When a Ga atom (bonded to 4 O; 3.53 Å from the defect) at an O vacancy (charge +2; the missing O was bonded to 2 Ga and 1 Zn; nearest metals Zn at 2.2 Å, Ga at 2.3 Å, Ga at 2.6 Å, Zn at 3.3 Å and Zn at 3.5 Å) in In-Ga-Zn oxide (amorphous, 1:2:1 metal atomic ratio) is calculated with r2SCAN meta-GGA (remark: such values missed their lab check; a learned potential made the glass), the C_Q (e²qQ/h) of ⁷¹Ga is -19.3 MHz and the quadrupolar asymmetry parameter η_Q is 0.85.

We ran LAK on In3Lu5 [P6_3/mcm] (at the r2SCAN equilibrium geometry) (remark: a lower, magnetic state may exist) and found that its ballistic-limit conductance per cross-sectional area, current crossing the (0001) plane is 0.319 ×10¹⁵ S/m², its ballistic-limit conductance per cross-sectional area, current crossing the (10-10) plane is 0.277 ×10¹⁵ S/m², its ballistic-limit conductance per cross-sectional area, current crossing the (11-20) plane is 0.288 ×10¹⁵ S/m² and its ballistic-limit conductance per cross-sectional area, current crossing the (10-11) plane is 0.319 ×10¹⁵ S/m².

We ran r²SCAN+rVV10 on one Xe atom in amorphous SiO2 of low density (at one cell's lowest site, centred 3.7 Å from the nearest atom of the undisturbed glass, closest contact Xe to O 3.71 Å, at rest) (remark: the glass is a bond-switching model) and found that its Bader charge on Xe is 0.02 e, its Δr_max of the host atoms is 0.04 Å and its deformation energy of the glass is 0.00 eV.

We ran LC-ωPBE-D3(BJ)/SMD//B3LYP-D4 with no outer waters on the aqueous conversion of [Hg(C3H3O4)(OH)(H2O)2] (distorted seesaw, singlet, ligand bound by 1 carboxyl O, protonated at carboxyl O) to [Hg(C3H3O4)(OH)(H2O)] (T-shaped, singlet, ligand bound by 1 carboxyl O, protonated at carboxyl O) (balanced by liquid water; ligand, in any protonation state: malonate) (remark: not checked against measurements) and found that its standard ΔG at 25 °C is -10.4 kJ/mol.

We ran optB88-vdW//rev-vdW-DF2 on CH3N(a) → CH3(a) + N(a) on the Ru(10-11) facet (remark: the same calculation in rev-vdW-DF2 missed its lab check) and found that its activation energy (E_a) relative to the adsorbed reactant state is 1.70 eV.

When COH_ads → CO_ads + H_ads on silicon-terminated tetragonal MoSi2(112) is calculated with optB88-vdW//rev-vdW-DF2 (remark: the same calculation in rev-vdW-DF2 missed its lab check), the activation energy (E_a) relative to the adsorbed reactant state is 0.85 eV.

We ran HSE06 on r²SCAN+rVV10 geometries on polar orthorhombic Pca2₁ HfO2 with La on an Hf site paired with a vacant O site at the 180° domain wall on (010) (unreversed tetragonal mode, in-register polar layers, q = +1, pair at nonpolar parent positions (0, 0, 0) and (0.25, -0.25, -0.25), O site (CN = 3), A_DW = 53 Å² per pair) (remark: not checked against measurements; the defect's form is only metastable; uncorrected for its images' field, which can attract the wall; the defect changes its form as the wall passes) and found that its absolute energy difference between the two domains is 0.359 eV.

We ran scalar-relativistic PBE0 on the isolated neutral P–Zr diatomic system (collision treated classically, repulsive wall only, lowest state found, as a function of relative translational energy) (remark: not checked against measurements) and found that its transport cross section at 100 eV is 3.89 Å², its transport cross section at 300 eV is 2.33 Å², its transport cross section at 1000 eV is 1.12 Å² and its transport cross section at 3000 eV is 0.535 Å².

When an O atom (neighbours Ga at 1.85 Å (which has 4 O), In at 2.08 Å (5 O), In at 2.10 Å (6 O); 2.51 Å from the defect) at interstitial H (charge -1; as H on metal; nearest metals In at 1.8 Å, In at 2.1 Å, Zn at 2.6 Å, Ga at 3.1 Å and In at 3.2 Å) in In-Ga-Zn oxide (amorphous, 3:1:2 metal atomic ratio) is calculated with HSE06 on r²SCAN geometries (remark: such values missed their lab check; a learned potential made the glass; usually not the lowest form at this charge), the ¹⁷O C_Q is 5.31 MHz and the quadrupolar asymmetry parameter η_Q is 0.17.

When the isolated neutral N–O diatomic system (lowest state identified, atoms colliding head-on, vs. initial relative kinetic energy) is calculated with scalar-relativistic r²SCAN (remark: not checked against measurements), the apsis of the collision at 1000 eV is 0.2326 Å and the apsis of the collision at 3000 eV is 0.1281 Å.

When P_Cu in Cu [Fm-3m] is calculated with r²SCAN + defect scattering theory, the residual resistivity per atomic percent in the dilute limit is 6.75 μΩ cm per at.%.

When an O atom (bonded to 2 In and 1 Ga at 1.86 to 2.17 Å) in amorphous In-Ga mixed oxide with a molar In-to-Ga ratio of 1:2 (undefected host, quenched structure no. 2) is calculated with r2SCAN meta-GGA (remark: such values missed their lab check; a learned potential made the glass), the ¹⁷O C_Q is -3.70 MHz and the quadrupolar asymmetry parameter η_Q is 0.74.

When layered hexagonal phase of AlN containing magnesium at 8.33% and hafnium at 8.33% of the cation sites, constrained to stay flat (zero pressure, one Al40Mg4Hf4N48 SQS) is calculated with r2SCAN meta-GGA (remark: not checked against measurements), the relative energy with respect to the wurtzite phase is 155.3 meV per formula unit.

We ran ωB97X-D3(BJ) on gaseous SnH3(vinyl)⁻ (doublet, anion of: trihydrido(vinyl)tin) (remark: the ion is at best metastable) and found that its zero-point energy is 1.558 eV.

When H loss from CH3NH* to give CH3N* and H* on the Si-terminated (210) facet of TiSi (axis convention b < c < a) is calculated with optB88-vdW//rev-vdW-DF2 (remark: the same calculation in rev-vdW-DF2 missed its lab check), the activation energy (E_a) relative to the adsorbed reactant state is 0.81 eV.

When MoO2Cl2 adsorbed on a full inhibitor layer of 3-hexyne (bound by hexyne → C6H9* + ½ H2; 3.4 per nm²), less one molecule per cell, on bare Co(0001) (1.47 nm² cell) is calculated with transition-state theory on r²SCAN+rVV10 (remark: not checked against measurements; the reference layer relaxed to a lower form; with estimated vibrations), the Arrhenius activation energy E_a,des for desorption of the intact molecule, T = 400 °C is 2.58 eV, the log10 A (s⁻¹), molecular desorption, 400 °C is 17.2, the log10 of the first-order rate constant for molecular desorption in s⁻¹ at 250 °C is -7.7, the log10 of the first-order rate constant for molecular desorption in s⁻¹ at 400 °C is -2.1 and the log10 of the first-order rate constant for molecular desorption in s⁻¹ at 550 °C is 1.4.

When Sc-doped layered hexagonal AlN (33.3% of cation sites, layers held flat) (wz (0001) in-plane lattice, ε_∥ = +2%, 1 SQS, Al32Sc16N48) is calculated with r2SCAN meta-GGA (remark: not checked against measurements), the unit-cell parameter a is 3.329 Å and the c-axis lattice parameter is 4.410 Å.

When a Ga atom (bonded to 4 O; 2.72 Å from the defect) at interstitial H (charge -1; as H on metal; nearest metals Ga at 1.6 Å, Ga at 2.0 Å, Ga at 2.7 Å, Ga at 2.8 Å and Ga at 3.2 Å) in amorphous Ga2O3 is calculated with HSE06 on r²SCAN geometries (remark: such values missed their lab check; a learned potential made the glass; usually not the lowest form at this charge), the C_Q (e²qQ/h) of ⁷¹Ga is -23.1 MHz.

We ran B2GP-PLYP-D3(BJ)//ωB97X-D3(BJ) on the gas-phase dissociative ionization e⁻ + α-terpinene → C7H9 (SMILES CC1=CC=[C]CC1) + iPr⁺ + 2 e⁻ (parent molecule: 1-isopropyl-4-methyl-1,3-cyclohexadiene) (remark: this method's mean absolute error is over its lab check's limit) and found that its thermodynamic energy threshold E_thr at 0 K is 11.58 eV.

We ran r²SCAN+rVV10 on tetrakis(dimethylamido)molybdenum adsorbed on bare W(110) slab (lateral cell area: 1.13 nm²) (remark: a lower, reacted state exists; the adsorbed molecule has a nearly broken bond) and found that its change in the cell's dipole moment on adsorption (positive if its positive end points outward) is 1.21 e Å, its work function change ΔΦ on adsorption is -1.95 eV, its zero-point vibrational energy correction to E_ads is 0.08 eV and its harmonic adsorption entropy at 250 °C and 1 bar is -288 J/(mol K).

We ran r²SCAN-D4//ωB97X-D3(BJ) on the gas-phase dissociative ionization e⁻ + GeMe2(vinyl) → GeMe(vinyl) + CH3⁺ + 2 e⁻ (remark: not checked against measurements) and found that its thermodynamic energy threshold E_thr at 0 K is 12.16 eV.

When an O atom (bonded to 1 In and 3 Zn; 2.65 Å from the defect) at an O vacancy holding one H (charge -1; as H on metal; the missing O was bonded to 1 In and 3 Zn; nearest metals Zn at 1.7 Å, Zn at 1.9 Å, Zn at 2.6 Å, In at 3.1 Å and Ga at 3.3 Å) in amorphous InGaZnO4 is calculated with LAK on r²SCAN geometries (remark: such values missed their lab check; a learned potential made the glass; metals trap two of the electrons, and in HSE06 such forms are almost never as stable as charge +1), the ¹⁷O C_Q is -1.45 MHz.

We ran r2SCAN meta-GGA on an ordered alloy with C substituting for 1 of 8 N atoms in AlN [P6_3mc] (wurtzite structure, neutral Al8N7C cell of symmetry Cm, in shear on (10-10) along [-12-10], other stresses relaxed) (remark: the cell distorts with no load, and only one orientation of that was followed; on a k-mesh that may miss the band edges) and found that its calculated HOMO–LUMO gap under 0% shear strain (zero if the impurity introduces free carriers) is 0.39 eV, its calculated HOMO–LUMO gap under 1.4% shear strain (zero if the impurity introduces free carriers) is 0.40 eV, its calculated HOMO–LUMO gap under 3.5% shear strain (zero if the impurity introduces free carriers) is 0.41 eV, its calculated HOMO–LUMO gap under 7% shear strain (zero if the impurity introduces free carriers) is 0.40 eV, its calculated HOMO–LUMO gap under 10.5% shear strain (zero if the impurity introduces free carriers) is 0.37 eV and its calculated HOMO–LUMO gap under 14% shear strain (zero if the impurity introduces free carriers) is 0.26 eV.

We ran PBE0-D3(BJ)//ωB97X-D3(BJ) on the gas-phase dissociative ionization e⁻ + Ti(NCO)4 → Ti(NCO)3⁺ + NCO + 2 e⁻ (remark: not checked against measurements) and found that its thermodynamic energy threshold E_thr at 0 K is 12.34 eV.

When the Zr vacancy on Si-terminated C49 ZrSi2(130) (unreconstructed surface, lowest-energy termination) is calculated with r²SCAN + transition-state theory with r²SCAN vibrations (remark: this method missed its lab check on pure metals' adatoms; its lowest form is Si vacancy plus Zr vacancy plus Si adatom; a lower path may exist; a lower form of the defect may exist; this ideal face wouldn't be stable in equilibrium), the log10 of the surface-defect hopping diffusivity in cm²/s at 300 °C, parallel to [001] is -24.6, the common logarithm of the surface mass-transport product δD (cm³/s) for diffusion along [001] in stoichiometric material at 100 °C is -49.3, the common logarithm of the surface mass-transport product δD (cm³/s) for diffusion along [001] in stoichiometric material at 300 °C is -35.4 and the common logarithm of the surface mass-transport product δD (cm³/s) for diffusion along [001] in stoichiometric material at 400 °C is -31.5.

We ran r²SCAN+rVV10//rev-vdW-DF2 on HI adsorbed on Al-terminated θ-CuAl2(001) (remark: the same calculation in rev-vdW-DF2 missed its lab check; some starts fell apart, so it may be short-lived) and found that its adsorption energy E_ads (negative = bound) is -0.31 eV.

We ran harmonic transition-state theory on optB88-vdW//rev-vdW-DF2 on the reaction Ti(CH3CH(CH3)O)* → Ti(CH3C(CH3)O)* + H* on Al-terminated Al3Ti(110) (remark: the same calculation in rev-vdW-DF2 missed its lab check on barriers; the barrier may be too low, as DFT didn't follow the whole path) and found that its 200 °C forward rate constant, log10(k/s⁻¹) is 4.3, its 300 °C forward rate constant, log10(k/s⁻¹) is 5.6, its 400 °C forward rate constant, log10(k/s⁻¹) is 6.6 and its log10 of the reverse rate coefficient in s⁻¹ per surface site at 300 °C, for unit coverages of the reacting species is 10.4.

When HF adsorbed on Si(100)-(2×1), with one NH2 and one H on each dimer, and every NH2 on the same side of the row (coverage 0.85 per nm², intact) is calculated with r²SCAN+rVV10, the net charge of the adsorbed species by Bader partitioning is -0.10 e and the change in vacuum level on adsorption is 0.38 eV.

When an H atom (neighbours In at 1.83 Å (which has 5 O), In at 2.14 Å (4 O); nearest O at 2.46 and 2.69 Å) at an O vacancy holding two H (charge +2; as one H on metal and a hydroxyl; the missing O was bonded to 4 In; nearest metals In at 2.1 Å, In at 2.2 Å, In at 2.7 Å, In at 3.1 Å and In at 3.5 Å) in amorphous In-Zn mixed oxide with a molar In-to-Zn ratio of 2:1 is calculated with LAK on r²SCAN geometries (remark: such values missed their lab check, which had only other elements; a learned potential made the glass), the NQCC C_Q for ²H is 0.055 MHz and the quadrupolar asymmetry parameter η_Q is 0.16.

When an isolated pair of neutral Cl and Re atoms (lowest electronic state found, relative to the separate atoms) is calculated with scalar-relativistic CCSD(T) (remark: not checked against measurements; lacks spin-orbit coupling, which matters here), the interatomic potential at 1.6 Å is 6.111 eV and the interatomic potential at 1.8 Å is -0.136 eV.

We ran PBE0-D3(BJ)/SMD//B3LYP-D4 on combined attack by HF(aq) and H3O⁺(aq) on the SiON model cluster Si(OSiH3)2(NH2)-NHSiH3 with rupture of the Si–N bond (3 additional explicit water molecules, 1 M preassociated etchant, associative pathway) (remark: this method missed its lab check) and found that its Gibbs free energy of the reactant complex relative to the separated reactants at 25 °C is -14.1 kJ/mol, its Gibbs free energy of the first transition state (Si-F bond formation and 2 H transfers) relative to the separated reactants at 25 °C is 6.7 kJ/mol, its relative Gibbs energy of intermediate 1 (adduct, 25 °C, separated reactants = 0) is -43.8 kJ/mol, its Gibbs energy ΔG of transition state 2 (transfer of hydrogen) relative to the infinitely separated reactants at 25 °C is -30.0 kJ/mol, its Gibbs energy ΔG of the 2nd intermediate (addition complex) relative to the infinitely separated reactants at 25 °C is -48.5 kJ/mol and its TS3 free energy referenced to the free reactants (Si-O bond making, 25 °C) is -29.5 kJ/mol.

When F⁻-induced Si–O bond scission in the SiO2 model cluster Si(OH)3-OSi(OH)3 in water (with 4 extra explicit water molecules and 1 M etchant, via an associative route) is calculated with LC-ωPBE-D3(BJ)/SMD//B3LYP-D4 (remark: this method missed its lab check), the ΔG‡ at 25 °C (maximum rise in G from the reactants or any prior minimum) is 64.1 kJ/mol and the base-10 logarithm of the per-bond Eyring rate in s⁻¹ at 25 °C and an etchant concentration of 1 mol L⁻¹ is 1.6.